Calculated properties

φ-AgIn₂, iron replacing silver, substitution level 1/8 by r2SCAN meta-GGA => substitution energy 0.86 eV
Pt₂Si₃ (space group P6₃/mmc), lead replacing platinum, substitution level 1/12 by PET-MAD-S 1.6 (machine-learned potential) => substitution energy 4.07 eV
Al₂CV₃ (space group P4₁32), lead replacing aluminum, substitution level 1/8 by PET-MAD-S 1.6 (machine-learned potential) => substitution energy 2.70 eV
MgHg2Zn2Te5 (space group R3m), Ga substituting for Hg (site 1 of 2), 1 in 8 by HSE06 hybrid DFT (remark: doubtful: it includes the strain energy of another functional's geometry) => substitution energy 0.60 eV